compound & case & method & remark & binding energy (positive if bound) relative to interstitial H 2.1 Å into the amorphous Al2O3, Fermi level at the VBM of amorphous Al2O3 [eV] \\
\hline
O vacancy with added H near the amorphous Al2O3/amorphous SiO2 interface & 2.1 Å into the a-Al2O3 from interface 1 & HSE06 & one site in one model; an unsure charge correction; a lower structure may be missing; the passivant doesn't stay bonded at the defect; its depth differs with its charge; not checked against measurements & -0.67 \\